Ru(0001)-p(2×2)-O (θ = 1/4, hcp sites), C atom (bonded to 3 H and N; one of 2 alike) of intact adsorbed SiH3(NMe2), adsorbed at an areal density of 0.99/nm² by PBEsol ΔSCF on r²SCAN+rVV10 geometries (remark: not checked against measurements; at best metastable, as a reacted form is lower) → core-level C 1s binding-energy shift (relative to C bonded to 3 H and N in gaseous SiH3(NMe2), after adding the adsorbate-free surface's work function) -0.98 eV
carbon [#227], carbon–hydrogen defect pair ($\mathrm{C_{i}}$–$\mathrm{H_{i}}$), charge -1, atom: C with 3 C at 1.31 to 1.41 Å, bonded to the defect's own C by HSE06 ΔSCF on r²SCAN geometries (remark: such values missed their lab check) → ΔE$_B$(C 1s) relative to the perfect crystal -6.44 eV
bare Cu(111), C atom (in C3H7Cl2Si; bonded to 2 H, C and Si) of reacted Si(nPr)Cl3 (split into C3H7Cl2Si (on Cu) and Cl (on Cu)), coverage 1.14 per nm² by r²SCAN ΔSCF on r²SCAN+rVV10 geometries (remark: not checked against measurements; other products may be lower) → core-level C 1s binding-energy shift (relative to C bonded to 2 H, C and Si in gaseous Si(nPr)Cl3, after adding the adsorbate-free surface's work function) -1.90 eV, initial-state part of the C 1s shift (relative to C bonded to 2 H, C and Si in gaseous Si(nPr)Cl3, after adding the adsorbate-free surface's work function) 0.07 eV, final-state (screening) part of the C 1s shift (relative to C bonded to 2 H, C and Si in gaseous Si(nPr)Cl3, after adding the adsorbate-free surface's work function) -1.97 eV
amorphous SiO2 with 4.1 OH per nm², C atom (in a molecule with no bond to the surface; bonded to 2 H, N and C; one of 2 alike) of intact adsorbed SiMe3(NEt2), coverage 0.69 per nm² by r²SCAN ΔSCF on r²SCAN+rVV10 geometries (remark: not checked against measurements; one small patch, and a learned potential made the glass; the surface is metastable, as it has a lower form; at best metastable, as a reacted form is lower) → core-level C 1s binding-energy shift (relative to C bonded to 2 H, N and C in gaseous SiMe3(NEt2)) 0.40 eV, initial-state part of the C 1s shift (relative to C bonded to 2 H, N and C in gaseous SiMe3(NEt2)) 1.01 eV, final-state (screening) part of the C 1s shift (relative to C bonded to 2 H, N and C in gaseous SiMe3(NEt2)) -0.61 eV
SiO$_2$ on the polar planes of SiC (4H polytype, model 4), C atom (bonded to 4 Si at 1.88 to 1.90 Å; 6.4 Å into the 4H-SiC from the interface at the Si face (0001) of 4H-SiC) in a stack by r²SCAN ΔSCF on HSE06 geometries (remark: atoms' shifts narrowly missed their lab check; one small model of the interface) → core-level shift (CLS) of C 1s from its mean binding energy at interior sites of the 4H-SiC 0.00 eV
pristine NiSi(010) in the Pnma setting with b as the smallest lattice parameter, C atom (bonded to 3 H and N; one of 6 alike) of intact adsorbed SiH(NMe2)3, adsorbed at an areal density of 0.89/nm² by PBEsol ΔSCF on r²SCAN+rVV10 geometries (remark: not checked against measurements; the thin slab distorts; the surface is metastable, as it has a lower form; at best metastable, as a reacted form is lower; the hole is probably overscreened in this small cell; a charge-transfer final state, so the main line may lie higher) → chemical shift ΔE$_b$ of the C 1s core level, vacuum-referenced by adding the adsorbate-free surface's work function, relative to C bound to 3 H and N in an isolated HSi(NMe2)3 molecule 0.20 eV
bare (100) face of TiN, C atom (bonded to 2 C, and to Ti of the surface; one of 2 alike) of intact adsorbed 3-hexyne, adsorbed at an areal density of 0.86/nm² by r²SCAN ΔSCF on r²SCAN+rVV10 geometries (remark: not checked against measurements; a bond of the surface opens) → core-level C 1s binding-energy shift (relative to C bonded to 2 C in gaseous hexyne, after adding the adsorbate-free surface's work function) -3.94 eV, initial-state part of the C 1s shift (relative to C bonded to 2 C in gaseous hexyne, after adding the adsorbate-free surface's work function) -0.94 eV, final-state (screening) part of the C 1s shift (relative to C bonded to 2 C in gaseous hexyne, after adding the adsorbate-free surface's work function) -3.00 eV
bare (110) face of RuAl, C atom (bonded to 3 H and N; one of 6 alike) of intact adsorbed SiH(NMe2)3, adsorbed at an areal density of 1.00/nm² by r²SCAN ΔSCF on r²SCAN+rVV10 geometries (remark: not checked against measurements; at best metastable, as a reacted form is lower; the hole is probably overscreened in this small cell) → chemical shift ΔE$_b$ of the C 1s core level, vacuum-referenced by adding the adsorbate-free surface's work function, relative to C bound to 3 H and N in an isolated HSi(NMe2)3 molecule -0.41 eV, final-state (screening) part of the C 1s shift (relative to C bonded to 3 H and N in gaseous SiH(NMe2)3, after adding the adsorbate-free surface's work function) -2.14 eV
Si(100)-(2×1) with the dangling bond of every dimer atom saturated by one H, C atom (in C5H13AlO; bonded to 3 H and C; one of 2 alike) of reacted AlMe2(OiPr) (inserted into a surface Si-Si bond), adsorbed at an areal density of 0.85/nm² by HSE06 ΔSCF on r²SCAN+rVV10 geometries (remark: not checked against measurements; other products may be lower) → C 1s CLS (zero at C attached to 3 H and C in gas-phase Me2AlOiPr) -0.39 eV
hydroxylated ($\bar{1}$11) face of monoclinic-phase HfO$_2$ bearing 2.3 terminal and 2.3 bridging OH groups per square nanometer, C atom (in C4H12HfN2; bonded to 3 H and N; one of 4 alike) of the adsorbed product of the step O-H* + O-Hf(NMe2)3* → (O)2Hf(NMe2)2* + HNMe2 (earlier: Hf(NMe2)4 binds at O-H and loses NMe2 as HNMe2), adsorbed at an areal density of 0.76/nm² by HSE06 ΔSCF on r²SCAN+rVV10 geometries (remark: not checked against measurements; the product may have lower forms) → C 1s core-electron binding energy shift (ΔCEBE) relative to C coordinated by 3 H and one N in the free TDMAH molecule -0.53 eV
amorphous Al2O3 with 7.2 OH per nm², C atom (in C12H33HfN4; bonded to 3 H and N; one of 4 alike) of reacted Hf(NEtMe)4 (turned into C12H33HfN4 (with H from the slab, on O)), coverage 0.45 per nm² by PBEsol ΔSCF on r²SCAN+rVV10 geometries (remark: not checked against measurements; one small patch, and a learned potential made the glass; the surface is metastable, as it has a lower form; other products may be lower) → C 1s core-electron binding energy (CEBE) relative to that of C with 3 H and one N as bonded neighbors in the free TEMAH molecule -0.18 eV
a-InGaZnO$_4$ with OH coverage of 6.9 nm⁻², C atom (in CH4AlO; bonded to 3 H and Al) of the adsorbed product of the step O-AlMe2* + H2O → O-AlMe(OH)* + CH4 (earlier: AlMe3 monomer binds at O-H and loses Me as CH4), adsorbed at an areal density of 0.86/nm² by PBEsol ΔSCF on r²SCAN+rVV10 geometries (remark: not checked against measurements; one small patch, and a learned potential made the glass; the surface is metastable, as it has a lower form; the product may have lower forms) → C 1s photoelectron binding-energy shift ΔE$_b$, taking C bonded to 3 H and Al in gaseous (CH3)3Al as zero -1.64 eV
bare W(110), C atom (in CH3; bonded to 3 H, and to 3 W of the surface) of reacted SiMe2(NMe2)2 (split into C5H15N2Si (on W) and CH3 (on W)), coverage 0.88 per nm² by r²SCAN ΔSCF on r²SCAN+rVV10 geometries (remark: not checked against measurements; other products may be lower) → C 1s core-level shift (CLS) referenced to C with 3 H and one Si as neighbors in the free SiMe2(NMe2)2 molecule, with the adsorbate-free substrate's work function added -0.16 eV, initial-state part of the C 1s shift (relative to C bonded to 3 H and Si in gaseous SiMe2(NMe2)2, after adding the adsorbate-free surface's work function) 2.98 eV, final-state (screening) part of the C 1s shift (relative to C bonded to 3 H and Si in gaseous SiMe2(NMe2)2, after adding the adsorbate-free surface's work function) -3.14 eV
wurtzite aluminium nitride, carbon at an interstitial site ($\mathrm{C_{i}}$), charge -2, atom: C with 1 N at 1.54 Å and 4 Al at 1.80 to 2.01 Å, part of the defect by PBEsol ΔSCF on r²SCAN geometries (remark: such values missed their lab check) → C 1s BE shift referenced to the carbon-on-nitrogen defect with charge -1 -0.04 eV
clean C54-TiSi$_2$(001), C atom (bonded to H and 2 C; 3.3 Å above the adsorbate-free surface's top heavy atom) of intact adsorbed pyridine, adsorbed at an areal density of 0.64/nm² by RPBE ΔSCF on r²SCAN+rVV10 geometries (remark: not checked against measurements; the thin slab distorts; the surface is metastable, as it has a lower form) → core-level C 1s binding-energy shift (relative to C bonded to H and 2 C in gaseous pyridine, 1.39 and 1.39 Å from its heavy neighbours, after adding the adsorbate-free surface's work function) -2.68 eV
beta-Si3N4 [P63/m], C on Si's site next to interstitial H, charge +1, atom: C with 3 N at 1.37 to 1.41 Å, part of the defect by r²SCAN ΔSCF (remark: such values missed their lab check; less sure, as charge may have moved towards the hole) → C 1s BE shift referenced to the carbon-on-silicon defect with charge 0 0.02 eV, core-hole screening contribution to the C 1s binding-energy shift with respect to substitutional C_Si with charge 0 -0.20 eV
O(2×1)/Mo(110) with threefold-hollow adsorption at θ_O = 0.5, C atom (bonded to 2 N, and to Mo of the surface) of intact adsorbed 1,3-dimethylimidazol-2-ylidene, adsorbed at an areal density of 0.89/nm² by RPBE ΔSCF on r²SCAN+rVV10 geometries (remark: not checked against measurements) → core-level C 1s binding-energy shift (relative to C bonded to 2 N in gaseous IMe, after adding the adsorbate-free surface's work function) 0.49 eV
adsorbate-free Ir (111) facet, C atom (bonded to 3 H and C) of intact adsorbed EtOH, adsorbed at an areal density of 0.98/nm² by PBEsol ΔSCF on r²SCAN+rVV10 geometries (remark: not checked against measurements) → core-level C 1s binding-energy shift (relative to C bonded to 3 H and C in gaseous EtOH, after adding the adsorbate-free surface's work function) -0.84 eV
4H-carborundum [#186], silicon–hydrogen defect pair ($\mathrm{Si_{C}}$–$\mathrm{H_{i}}$), 4H polytype, charge -1, on the C site with 4 Si at 1.89 Å, atom: C with 4 Si at 1.86 to 1.89 Å, 2.3 Å from the defect by PBEsol ΔSCF on r²SCAN geometries (remark: such values missed their lab check) → ΔE$_B$(C 1s) relative to the same site in the perfect lattice -0.84 eV, C 1s core-level binding energy shift relative to the average over C sites in the perfect crystal -0.82 eV
adsorbate-free Pt (111) facet, C atom (in C2H6N; bonded to 3 H and N; one of 2 alike) of the adsorbed product of the step SiMe3(NMe2) → SiMe3* + NMe2*, adsorbed at an areal density of 0.94/nm² by RPBE ΔSCF on r²SCAN+rVV10 geometries (remark: not checked against measurements; the program warned about the relaxation's electronic state; the product may have lower forms) → C 1s binding energy plus the adsorbate-free surface's work function, minus the 1s binding energy of C bonded to 3 H and one N in gas-phase Me3SiNMe2 -0.76 eV
clean m-ZrO$_2$($\bar{1}$11), C atom (bonded to 3 H and Si; one of 6 alike) of intact adsorbed SiMe3(NHSiMe3), adsorbed at an areal density of 0.75/nm² by HSE06 ΔSCF on r²SCAN+rVV10 geometries (remark: not checked against measurements; at best metastable, as a reacted form is lower) → core-level C 1s binding-energy shift (relative to C bonded to 3 H and Si in gaseous SiMe3(NHSiMe3)) 0.01 eV
bare (110) face of NiAl, C atom (bonded to H and 2 C, and to Ni of the surface) of intact adsorbed MgCp2, adsorbed at an areal density of 1.08/nm² by PBEsol ΔSCF on r²SCAN+rVV10 geometries (remark: not checked against measurements; partly dissociated, with a bond stretched by over 18%) → core-level C 1s binding-energy shift (relative to C bonded to H, 2 C and Mg in gaseous MgCp2, after adding the adsorbate-free surface's work function) -1.13 eV
bare Co(0001), C atom (bonded to 3 H and Si; one of 3 alike) of intact adsorbed SiMe3(NMe2), coverage 1.19 per nm² by RPBE ΔSCF on r²SCAN+rVV10 geometries (remark: not checked against measurements; the hole is probably overscreened in this small cell) → C 1s binding energy plus the adsorbate-free surface's work function, minus the 1s binding energy of C bonded to 3 H and one Si in gas-phase Me3SiNMe2 -0.77 eV
adsorbate-free Al (111) facet, C atom (bonded to O, and to Al of the surface) of intact adsorbed CO, adsorbed at an areal density of 0.91/nm² by RPBE ΔSCF on r²SCAN+rVV10 geometries (remark: not checked against measurements) → C 1s core-level shift (CLS) from C bound to O in gas-phase CO after conversion to the vacuum scale by adding the adsorbate-free surface's work function -6.53 eV